Q: What does r2SCAN-D4/SMD//B3LYP-D4 give for HF2⁻-mediated Si–N bond breaking in the Si(NH2)3-NH2 cluster model of silicon nitride in water (6 additional explicit water molecules, 1 M etchant, associative mechanism) (remark: this method missed its lab check)?
A: The Gibbs energy of the reactant complex relative to the separated reactants (25 °C) is -7.3 kJ/mol, the Gibbs energy of the first transition state relative to the separated reactants (Si-F forms, 25 °C) is 14.2 kJ/mol, the Gibbs energy of the intermediate relative to the separated reactants (adduct, 25 °C) is -38.5 kJ/mol, the Gibbs energy of the second transition state relative to the separated reactants (Si-N breaks, 25 °C) is -12.1 kJ/mol and the Gibbs energy of the product complex relative to the separated reactants (25 °C) is -57.0 kJ/mol.

Q: What does r2SCAN with HSE06 band edges give for a Ga dopant on a Ti site in cubic TiSrO3 (under the most favourable growth conditions for the dopant, Δμ_Ga = -3.88 eV and Δμ_Ti = -8.87 eV relative to the elemental phases) (remark: not checked against measurements)?
A: The formation energy with Fermi level at valence band top (charge +1) is 0.83 eV.

Q: What does LC-ωPBE-D3(BJ)/SMD//B3LYP-D4 give for the aqueous cleavage of the In-O bond of In(OH)2(H2O)-OZn(OH)(H2O)2 (a cluster model of an oxide of In, Ga, Zn or Sn, such as IGZO or ITO) by oxalic acid (1 M etchant, 3 more waters treated explicitly, bond from the metal to the incoming group forms first) (remark: this method missed its lab check; the metal has fewer neighbors than in many solids, so may react far more easily than its film; the metal may hold too few waters; ωB97M-V's barriers on metals are below measured ones; forms with a further bridge, which can be much lower, were left out)?
A: The Gibbs energy barrier at 25 °C (largest rise from the reactants or any minimum reached first) is 47.0 kJ/mol and the log10 of the Eyring rate per bond in s⁻¹ (25 °C, 1 mol/L of etchant) is 4.6.

Task: estimate the PBEsol ΔSCF on HSE06 geometries result for an O atom (bonded to 3 Al at 1.78 to 1.84 Å; 4.6 Å from the defect's centre; 3.6 Å into the amorphous Al2O3 from the other interface) at an O vacancy (charge +2; 5.4 Å into the amorphous Al2O3 from the interface) in a stack of amorphous Al2O3 on β-Ga2O3(-201) (remark: atoms' shifts narrowly missed their lab check; one small model of the interface; the glass has partly ordered; includes a wider rearrangement of the stack; atoms move off their sites; includes this model's interface dipole).
Answer: core-level O 1s binding-energy shift (relative to the mean line inside the β-Ga2O3 without the defect) 1.20 eV, initial-state part of the O 1s shift (relative to the mean line inside the β-Ga2O3 without the defect) 0.17 eV and final-state (screening) part of the O 1s shift (relative to the mean line inside the β-Ga2O3 without the defect) 1.03 eV

Q: What does harmonic transition-state theory on RPBE//rev-vdW-DF2 give for SiH2I2* → SiHI2* + H* on the Si-terminated CoSi2(111) surface with 1.8 PF3/nm² preadsorbed (slab cell with a surface area of 1.12 nm²) (remark: the reactant is unbound in this method, so this means little)?
A: The log10 of the forward rate constant in s⁻¹ (200 °C) is 6.7, the log10 of the forward rate constant in s⁻¹ (300 °C) is 7.8 and the log10 of the forward rate constant in s⁻¹ (400 °C) is 8.5.

Q: What does ωB97X-D3(BJ) give for the transition state of the gas-phase protolysis MnCp2 + CH3C(O)OH → Mn(CH3C(O)O)Cp + CpH (sextet path)?
A: The magnitude of the imaginary frequency is 1246 cm-1, the total Hirshfeld charge on the first reactant's atoms is 0.09 e and the net spin population on the first reactant's atoms is 4.90.

Task: estimate the r²SCAN result for a Rh dopant on a Hf site in ordered Hf0.5Zr0.5O2 in Pc (μ_tot(q = 0) = 1 μB, μ_tot(q = -1) = 0 μB) (remark: this method missed its lab check).
Answer: transition level above valence band (0/-1) 1.41 eV and transition level below conduction band (0/-1) 3.06 eV

Q: What does RPBE on rescaled r2SCAN geometries give for the C-F pair, with C interstitial and F substituting off-center for Ir, in Ir in Fm-3m (supercell, N_sites = 108) (remark: not checked against measurements; may include binding to the vacancy beside F; the interaction reaches far, so further shells and periodic images may matter; only an order of magnitude, with no vibrational entropy)?
A: The log10 of the equilibrium pairing constant (the pairs' concentration over the product of the lone atoms', all per host atom, in dilute solution at 100 °C) is 16.4 and the log10 of the equilibrium pairing constant (the pairs' concentration over the product of the lone atoms', all per host atom, in dilute solution at 400 °C) is 9.1.

Task: estimate the r2SCAN+rVV10 result for SiF4 adsorbed on bare Ta(110) (coverage 0.81 per nm², intact) (remark: at best metastable, as a reacted form is lower in r2SCAN+rVV10).
Answer: net Bader charge on the adsorbate -1.27 e and work function change on adsorption 0.19 eV

Q: What does HSE give for hydrogen interstitial close to the amorphous HfO2/amorphous Al2O3 interface (5.8 Å inside a-HfO2 from interface 1, coordinated by 1 O (q = +1) or 3 Hf (q = -1)) (remark: one site in one model; the H stays a proton, with its electrons on the stack's own atoms)?
A: The net spin moment (charge state 0) is 1 μB, the length of the H atom's shortest bond, to O (charge state 0) is 1.012 Å, the intrinsic atomic orbital (IAO) charge of the H atom (charge state 0) is 0.35 e and the largest Hirshfeld spin of one atom, on Hf (charge state 0) is 0.40 μB.

Task: estimate the LAK ΔSCF on r2SCAN geometries result for an O atom (neighbours Ga at 1.85 Å (which has 4 O), Ga at 1.86 Å (4 O), Zn at 1.99 Å (4 O)) in amorphous ternary oxide containing gallium and zinc in a mole ratio of 2 to 1 (defect-free, melt-quenched sample 8) (remark: not checked against measurements; a learned potential made the glass).
Answer: core-level O 1s binding-energy shift (relative to its element's mean in the defect-free film) 0.11 eV

Task: estimate the GGA-PBEsol result for atomic carbon adsorbed on the (110) surface of Ni-Al compound NiAl in Pm-3m (unreconstructed stepped (5 4 -1) slab, [1-11]-oriented steps, terraces 10.5 Å wide, one C adatom every 9.9 Å along the step, bound at the step base to 1 Ni and 1 Al and on the terrace to 1 Ni and 1 Al) (remark: converged only to about 0.04 eV).
Answer: change in the work function from the clean surface's -0.02 eV

Q: What does PW6B95-D3(BJ)//ωB97X-D3(BJ) give for the protonolysis channel of the gas-phase HfI4 + CH3C(O)OH reaction leading to Hf(CH3C(O)O)I3 + HI (remark: the same calculation in ωB97M-V missed its lab check on activation energies)?
A: The activation enthalpy at 298 K (from separated reactants, singlet path) is -1.4 kJ/mol.

Q: What does B2GP-PLYP-D3(BJ)//ωB97X-D3(BJ) give for the gas-phase ion-pair formation e⁻ + Nb(NMe2) → Nb⁻ + NMe2⁺ (rearranged) + e⁻ (remark: not checked against measurements; an atom's spin-orbit lowering may be too small)?
A: The thermochemical threshold energy at 0 K is 8.63 eV.

Task: estimate the r2SCAN-D4/SMD//B3LYP-D4 result for aqueous-phase scission of the indium–nitrogen bond in In(NH2)2(NH3)-NHIn(NH2)2(NH3) (a molecular model for InN) by the OH⁻ ion (extra explicit H2O: 3, etchant: 1 mol/L, reaction type: hydrolysis) (remark: this method missed its lab check; the metal has fewer neighbors than in many solids, so may react far more easily than its film; the metal may hold too few waters; ωB97M-V's barriers on metals are below measured ones; forms with a further bridge, which can be much lower, were left out).
Answer: Gibbs energy barrier at 25 °C (largest rise from the reactants or any minimum reached first) 42.5 kJ/mol and log10 of the Eyring rate per bond in s⁻¹ (25 °C, 1 mol/L of etchant) 5.3

Task: estimate the r2SCAN+rVV10 result for the etch step *Al + *NH2 + HF(g) → *Al-F + NH3(g) (HF turning NH2 into NH3; once the site has reacted with 1 HF) on AlN(10-10) with each surface Al terminated by one F and each surface N by one H (A_cell = 0.93 nm²) (remark: the saddle covers only a later part of the step).
Answer: Al-F distance at the transition state (a bond that the reaction forms) 2.86 Å, N-H distance at the transition state (a bond that the reaction forms) 1.42 Å, F-H distance at the transition state (a bond that the reaction breaks) 1.05 Å, N-Al distance at the transition state (a bond that the reaction breaks, shorter of two) 1.87 Å and N-Al distance at the transition state (a bond that the reaction breaks, longer of two) 3.76 Å

Task: estimate the HSE06 on r2SCAN+rVV10 geometries result for gallium-doped ZrO2 in the polar Pca2_1 phase, Ga on 6.25% of cation sites with compensating V_O on 1.56% of O sites (Zr30Ga2O63 SQS (one configuration), (111) film strained biaxially by +1%, collective polarization reversal, o-t-o path) (remark: not checked against measurements; the reversed state isn't stable).
Answer: barrier to reach the tetragonal phase 12.7 meV per formula unit

Q: What does G0W0@ωB97X-D3(BJ)//ωB97X-D3(BJ) give for gaseous WF5(NEtMe) (name: (ethylmethylamido)pentafluorotungsten) (remark: not checked against measurements)?
A: The binding energy of occupied level 13 (counted from the highest, with levels of like energy grouped) is 15.9 eV, the binding energy of occupied level 14 (counted from the highest, with levels of like energy grouped) is 16.3 eV, the binding energy of occupied level 15 (counted from the highest, with levels of like energy grouped) is 17.0 eV, the binding energy of occupied level 16 (counted from the highest, with levels of like energy grouped) is 17.2 eV, the binding energy of occupied level 17 (counted from the highest, with levels of like energy grouped) is 17.4 eV and the binding energy of occupied level 18 (counted from the highest, with levels of like energy grouped) is 17.7 eV.

Q: What does rev-vdW-DF2 give for the reaction CHNH2* → NH2* + CH* on Al-terminated D0₂₃-ZrAl3(110) (remark: not checked against measurements)?
A: The reaction energy (each species adsorbed separately) is -1.69 eV.

Task: estimate the r2SCAN+rVV10//rev-vdW-DF2 result for SiH3 adsorbed on Rh(211) precovered with 1.7 hfac per nm² (1.78 nm² cell, hfac: hexafluoroacetylacetonate) (remark: the same calculation in rev-vdW-DF2 missed its lab check on clean surfaces; an adsorbed state may be short-lived; a bond is so stretched that an adsorbate may be little more than its pieces; the layer has a lower arrangement that the search missed; the search may have missed a lower arrangement of the layer; the slab's lower magnetic state isn't used; the clean surface's cell may differ in width).
Answer: change in adsorption energy from the clean surface (positive if weaker) 0.10 eV

Task: estimate the r2SCAN+rVV10 on rescaled r2SCAN geometries result for interstitial Ar diffusion in MoN (molybdenum nitride) in Pnma (at the energy minimum Ar displaces one N atom and sits on its lattice site) (remark: not checked against measurements; the small cell strains the interstitial, raising its energy; the barrier along one axis is at rougher settings; one hop wasn't confirmed by a DFT saddle, so a barrier may be higher).
Answer: migration barrier for diffusion along [010] (without zero-point energy) 2.28 eV and migration barrier for diffusion along [010] (with zero-point energy from r2SCAN) 2.28 eV

Q: What does ωB97M-V/SMD//B3LYP-D4 with 12 explicit outer waters give for the formation of the neutral complex [Ba(C2H6O7P2)(H2O)7] from [Ba(H2O)9]²⁺ and C2H6O7P2²⁻ with release of 2 H2O in aqueous solution (ligand, in any protonation state: 1-hydroxyethane-1,1-diphosphonate) (remark: this method missed its lab check; the method's mean absolute error on like measurements is 2.5 log units)?
A: The log10 of the binding constant at 25 °C is 2.3 and the standard Gibbs energy of reaction at 25 °C is -12.9 kJ/mol.

Q: What does HISS give for a Ga vacancy near the interface of Si3N4 on the polar faces of Al0.25Ga0.75N (3.2 Å into the Al0.25Ga0.75N from interface 1, the metal face, (0001), of Al0.25Ga0.75N against Si3N4, at a site bonded to 4 N, Fermi level at the VBM of Al0.25Ga0.75N, against α-Ga) (remark: one site in one model; a broken-symmetry spin state; a hybrid's energy for a metal is a doubtful reference; not checked against measurements)?
A: The formation energy (charge +1) is 5.94 eV.

Q: What does r²SCAN give for an H atom (of a hydroxyl; nearest O at 1.003 and 1.60 Å; its O has Ga at 1.93 Å (which has 4 O), Ga at 1.98 Å (5 O)) at interstitial H (charge +1; as a hydroxyl; nearest metals Ga at 2.3 Å, Ga at 2.4 Å, Ga at 2.7 Å, Ga at 3.0 Å and Ga at 3.0 Å) in amorphous multicomponent oxide with In, Ga and Zn cations in a mole ratio of 1:4:1 (remark: such values missed their lab check, which had only other elements; a learned potential made the glass)?
A: The quadrupole coupling C_Q of ²H is 0.185 MHz and the field-gradient asymmetry η is 0.10.

Task: estimate the HSE result for nitrogen vacancy near the a-Al2O3/a-Si3N4 interface (d = 1.2 Å into a-Si3N4 from interface 2, 3 Si nearest neighbors, EF − EV(a-Si3N4) = 0, N2-molecule chemical potential) (remark: one site in one model; the defect moves or rebonds away from this site; not checked against measurements).
Answer: formation energy (charge +1) 2.33 eV and formation energy (charge 0) 4.78 eV

Task: estimate the HSE result for amorphous indium gallium oxide (1:1 In:Ga) with one O replaced by F (O site with bonds to Ga (1.84, 1.84 Å) and In (2.18 Å) before defect formation, εF at the CBM, μ = ½E(F2) and ½E(O2)) (remark: a learned potential made the glass; not checked against measurements; one site in one model; includes a lasting rearrangement of the glass).
Answer: formation energy (charge +1) -0.38 eV

Q: What does r2SCAN+rVV10 give for a short-circuited capacitor of tetragonal P4mm PbZr0.5Ti0.5O3(001) with Ir-terminated IrAl(001) electrodes (16 cation planes thick, ending in (Zr,Ti)O2 below and PbO above, ordered alloy, CsCl-type IrAl strained to fit the film, abrupt single-domain model) (remark: not checked against measurements; the electrode is strained by up to 5.7%; sensitive to the k-mesh; carriers spilled into the film in r2SCAN+rVV10, so barriers and fields reflect a pinned band edge, not the interface)?
A: The difference between the polarities in the two interfaces' mean electron barrier (polarized up minus down) is 0.73 eV.

Task: estimate the LAK ΔSCF on r2SCAN geometries result for a W atom (bonded to 1 H at 1.85 Å and 10 W at 2.70 to 3.24 Å; bonded to the added H; 3.1 Å into the electrode from the electrode's outer plane that the polarization points towards) at interstitial H (3.0 Å into the electrode from the electrode's outer plane that the polarization points towards) in a stack of W(001)/Hf0.5Zr0.5O2/W(001) heterostructure with Hf0.5Zr0.5O2 in the orthorhombic phase (remark: atoms' shifts narrowly missed their lab check; one small model of the interface).
Answer: core-level W 4f binding-energy shift (relative to the same atom without the defect) 0.09 eV

Task: estimate the r²SCAN result for a free-standing 0.66 nm thick (0001) film of TaSi2 in P6222 (3 atomic layers, 300 K, current along [11-20], by projection on atomic spheres).
Answer: share of the ballistic conductance (layer 1 from the top, Ta/Si) 37.8 %, share of the ballistic conductance (layer 2 from the top, Ta/Si) 19.3 % and share of the ballistic conductance (layer 3 from the top, Ta/Si) 42.9 %

Q: What does GGA-PBEsol give for interstitial Ni diffusion in bixbyite Y2O3 (path: the lowest for long-range travel, charge +2) (remark: not checked against measurements)?
A: The migration barrier is 1.16 eV and the migration volume (positive if pressure raises the barrier) is 2.4 Å³.

Task: estimate the r2SCAN with half a core hole result for an O atom (neighbours Ga at 1.94 Å (which has 5 O), In at 2.05 Å (6 O), In at 2.09 Å (6 O)) in amorphous In-Ga oxide (In:Ga = 3:1) (defect-free, quenched sample 7, 1 eV broadening, energy scale calibrated to ZnO's measured peak) (remark: not checked against measurements; a learned potential made the glass).
Answer: peak cross-section of the O K-edge absorption (1st of 3 peaks) 0.98 Mb, peak cross-section of the O K-edge absorption (2nd of 3 peaks) 0.69 Mb and peak cross-section of the O K-edge absorption (3rd of 3 peaks) 1.33 Mb

Task: estimate the ωB97X-D3(BJ) result for the entrance-channel complex of the protolysis Al(CH3)2Cl(g) + CH3C(O)OH(g) → Al(CH3C(O)O)(CH3)2(g) + HCl(g) (total electron spin 0).
Answer: H-Cl distance (bond that the reaction forms) 1.99 Å and H-Cl Mayer bond order (bond that the reaction forms) 0.20